PbSi5Ge6 (space group P3m1) by GGA-PBEsol (remark: doubtful: it includes the strain energy of another functional's geometry) → ΔEf 0.12 eV per atom
LiSi2 (space group I4/mcm) by r²SCAN → ΔEf 0.42 eV per atom
TiVO4 (space group I41md) by GGA-PBE (remark: doubtful: it includes the strain energy of another functional's geometry) → ΔEf -2.67 eV per atom
Nb2CrFe (space group P4/mmm) by TPSS (remark: doubtful: it includes the strain energy of another functional's geometry) → ΔEf 0.00 eV per atom
barium iron indium fluoride (BaFeInF7) (space group C2/c) by PBE+U → ΔEf -3.17 eV per atom
LaYCo6Sn4 intermetallic (space group P6/mmm) by vdW-DF2 → ΔEf 0.13 eV per atom
ordered CuIn0.75Ga0.25O2 (space group P-3m1) by GGA-PBEsol → ΔEf -1.21 eV per atom
CuZnNI (space group R3m) by r²SCAN → ΔEf 0.38 eV per atom
YNb (space group Pm-3m) by PET-OMAD-S (machine-learned potential) → ΔEf 0.56 eV per atom
vanadium nitride (V4N) (space group Pm-3m) by PET-MAD-S 1.6 (machine-learned potential) → ΔEf -0.50 eV per atom
potassium gold fluoride (K2AuF4) (space group C2/m), C2/m symmetry prior to optimization by SevenNet-0 (machine-learned potential) → ΔEf -1.95 eV per atom
MoGeSi (space group I4mm) by SCAN (remark: doubtful: it includes the strain energy of another functional's geometry) → ΔEf -0.30 eV per atom
Hf2CoPd2Si4 (space group Imm2) by GGA-PBE → ΔEf -0.33 eV per atom
titanium tin niobium selenide (TiSnNbSe6) (space group Cm) by r²SCAN (remark: doubtful: it includes the strain energy of another functional's geometry) → ΔEf -0.84 eV per atom
Bi2ScAlO6 (space group P-6m2) by GGA-PBEsol → ΔEf -2.15 eV per atom
ReBC (space group P63mc) by GGA-PBE → ΔEf 0.18 eV per atom
Ba2HgSnH8 (space group P4mm) by PET-OMat-S (machine-learned potential) (remark: doubtful: it includes the strain energy of another functional's geometry) → ΔEf -0.08 eV per atom
Ti3AuC (space group Pm-3m) by GGA-PBEsol → ΔEf -0.69 eV per atom
CuGaSTe (space group Amm2) by optB86b-vdW (remark: doubtful: it includes the strain energy of another functional's geometry) → ΔEf -0.34 eV per atom
Ta2Cl (space group C2/m) by GGA-PBEsol → ΔEf -0.11 eV per atom
magnesium zinc telluride (MgZn2Te3) (space group P3m1) by MACE-MPA-0 (machine-learned potential) → ΔEf -0.62 eV per atom
Na2Bi2O3Se (space group Imm2) by PBE+D3(BJ) → ΔEf -1.02 eV per atom
rocksalt LiBr by PET-OMAD-S+D3(BJ) (machine-learned potential) → ΔEf -1.80 eV per atom; vs measured: formation enthalpy = -83.9 kcal/mol, or -1.82 eV/atom (NaCl type, 298 K)
PtReS4 (space group P2/m) by vdW-DF-cx → ΔEf -0.43 eV per atom